{"compound": "K₃SnBr₆", "space_group": "R3̄", "method": "r²SCAN+rVV10", "theoretical min. direct gap (incl. SOC) [eV]": 0.45}
{"compound": "YMgRh", "space_group": "Pnma", "method": "r²SCAN", "N(EF) [per eV per atom]": 0.49}